First-principles data

| Formula | Case | Method | Remark | Result |
|---|---|---|---|---|
| slab model of the orthorhombic Pca21 Hf₀.₅Zr₀.₅O₂ (111) surface (free-standing, 2 cation layers) | c as the polar axis, Hf and Zr alternating plane by plane, 4 O removed from each face of the 45 Å² slab cell with 2 F added for each one | one-shot HSE06 on r2SCAN+rVV10 orbitals and geometries | not checked against measurements; it may have no barrier to the lower form; only metastable; the k-mesh can miss a band edge | ionization potential of the positively poled surface 10.24 eV; ionisation potential at the negatively polarised face 10.67 eV; P+ surface electron affinity 4.46 eV; electron affinity (negative polarization face) 4.89 eV; calculated electronic band gap (counting any surface states) 5.77 eV |
| unsupported 6-cation-layer ZrO₂ (001) slab cleaved from the monoclinic P21/c phase | 2×1 in-plane supercell, unpassivated | HSE06 on r2SCAN+rVV10 geometries | not checked against measurements; the k-mesh can miss a band edge | IP (average of both sides) 8.86 eV; E_vac − E_CBM averaged over both faces 3.49 eV; calculated electronic band gap (counting any surface states) 5.37 eV |
| a free-standing (011) film of 6 cation layers cut from monoclinic (P21/c) HfO2 | bare | one-shot HSE06 on r2SCAN+rVV10 orbitals and geometries | this method missed its lab check; the k-mesh can miss a band edge | depth of the bulk valence band maximum below the average of the two surface vacuum levels 7.09 eV |